KNbOCl4 (#5) by r²SCAN+rVV10 => magnetization M 0.00 μB/atom
CsPb2I2Cl3 (#15) by PBE => magnetization M 0.00 μB/atom
SmZnSb2 (#129) by r2SCAN (remark: 4f moments left out) => magnetization M 0.00 μB/atom
ZnTa2O6 (#14) by r2SCAN => magnetization M 0.00 μB/atom
CaHgI3 (#162) by r²SCAN+rVV10 => magnetization M 0.00 μB/atom
MnVO4 (C2/c) by r²SCAN+U => magnetization M 0.00 μB/atom
CoAlF6 (P-1) by r²SCAN+U => magnetization M 0.00 μB/atom
TaOsBe2 (Fm-3m) by PBE => magnetization M 0.00 μB/atom
Lu2CdS4 thiospinel by r2SCAN => magnetization M 0.00 μB/atom
AuIn2 (#225) by r2SCAN => magnetization M 0.00 μB/atom
KNa4F5 (#166) by r²SCAN+U => magnetization M 0.00 μB/atom
Cs2PbI2Cl2 (#139) by HSE06 => magnetization M 0.00 μB/atom
Pr2(O2)3 (#167) by r2SCAN (remark: 4f moments left out) => magnetization M 0.00 μB/atom
Pa2NiAsP (#194) by r2SCAN => magnetization M 0.00 μB/atom
wurtzite MgS by r²SCAN+rVV10 => magnetization M 0.00 μB/atom
BiPO4 (#125) by r2SCAN => magnetization M 0.00 μB/atom
Rb2K4S3 (#12) by r2SCAN => magnetization M 0.00 μB/atom
Ca2LaN2 (#194) by r²SCAN+rVV10 => magnetization M 0.00 μB/atom
PbThF6 (#174) by r²SCAN+rVV10 => magnetization M 0.00 μB/atom
CuNbS2 (#164) by r2SCAN => magnetization M 0.00 μB/atom
CaFe(CN)2 (#166) by r2SCAN => magnetization M 0.00 μB/atom
YMnO3 (#9) by r²SCAN+U+rVV10 => magnetization M 0.80 μB/atom [expt.: YMnO3 (hexagonal, P63cm): saturation moment per atom 0.04 μB (in a saturating field, average per Mn over oxygen-deficient strained film on Al2O3 with coexisting ferromagnetic and antiferromagnetic regions, SQUID magnetometry)]
CuPt-ordered Ga2AsP (#160) by r2SCAN => magnetization M 0.00 μB/atom
Ca3EuN2H2 (#12) by r2SCAN (remark: the magnetic order is undecided) => magnetization M 0.88 μB/atom